DFT results

a-InGaZnO₄ (low density, 4.75 g/cc), 24 In atoms, quenched structure 6, no defects by LAK on r2SCAN geometries (remark: such values missed their lab check, which had only other elements; a learned potential made the glass) → mean absolute ¹¹⁵In NQCC (C_Q) over all In nuclei 216 MHz, mean absolute ¹¹⁵In C_Q of the 3 InO4 sites 210 MHz, mean absolute ¹¹⁵In C_Q of the 16 InO5 sites 211 MHz, mean absolute ¹¹⁵In C_Q of the 5 InO6 sites 238 MHz
non-crystalline In–Ga–Zn oxide with [In]:[Ga]:[Zn] = 2:2:1, 28 In atoms, quenched structure 2, no defects by DFT-r2SCAN (remark: such values missed their lab check, which had only other elements; a learned potential made the glass) → mean absolute ¹¹⁵In NQCC (C_Q) over all In nuclei 207 MHz, mean absolute ¹¹⁵In C_Q of the 14 InO5 sites 212 MHz, mean absolute ¹¹⁵In C_Q of the 11 InO6 sites 190 MHz